Calculated properties

Q: What does PBE0-D3(BJ)//ωB97X-D3(BJ) give for the gas-phase dissociative ionization e⁻ + Mo(NtBu)2Br2 → Mo(NtBu)Br2 + NtBu⁺ (rearranged) + 2 e⁻ (remark: not checked against measurements; the double hybrid and the other functionals disagree)?
A: The reaction threshold energy from thermochemistry at 0 K is 10.22 eV.

Q: What does CCSD(T)//ωB97X-D3(BJ) give for the gas-phase ion-pair formation e⁻ + Mo(allyl)(CO) → Mo(allyl)⁻ + CO⁺ + e⁻ (remark: not checked against measurements; some of this molecule's thresholds have a large triples correction; a ground state's spin is unsure)?
A: The reaction threshold energy from thermochemistry at 0 K is 14.89 eV.

Task: estimate the CCSD(T)//ωB97X-D3(BJ) result for the appearance of Br⁺ from gaseous HfOBr under electron impact (co-products: HfO + 2 e⁻) (remark: not checked against measurements).
Answer: reaction threshold energy from thermochemistry at 0 K 15.12 eV

Q: What does B2GP-PLYP-D3(BJ)//ωB97X-D3(BJ) give for the gas-phase dissociative ionization e⁻ + Hf(NMe2)2(OiPr) → Hf(NMe2)2 + OiPr⁺ (rearranged) + 2 e⁻ (remark: not checked against measurements)?
A: The reaction threshold energy from thermochemistry at 0 K is 10.71 eV.

Task: estimate the r2SCAN-D4//ωB97X-D3(BJ) result for the gas-phase dissociative ionization e⁻ + InMeF(dmp) → InMeF⁺ + dmp + 2 e⁻ (dmp: 3-dimethylaminopropyl) (remark: not checked against measurements).
Answer: reaction threshold energy from thermochemistry at 0 K 10.29 eV

Task: estimate the B2GP-PLYP-D3(BJ)//ωB97X-D3(BJ) result for the appearance of H⁺ from gaseous AsO<sub>2</sub>H under electron impact (co-products: AsO<sub>2</sub> + 2 e⁻) (remark: not checked against measurements).
Answer: reaction threshold energy from thermochemistry at 0 K 15.97 eV

Q: What does PBE0-D3(BJ)//ωB97X-D3(BJ) give for the gas-phase dissociative ionization e⁻ + MoF4Cl → MoF4⁺ + Cl + 2 e⁻ (remark: not checked against measurements)?
A: The reaction threshold energy from thermochemistry at 0 K is 12.13 eV.

Q: What does r2SCAN-D4//ωB97X-D3(BJ) give for the gas-phase electron-impact dissociative ionization e + CH<sub>3</sub>CO → CO⁺ + CH<sub>3</sub> + 2e (parent molecule: acetyl radical) (remark: not checked against measurements)?
A: The reaction threshold energy from thermochemistry at 0 K is 14.49 eV.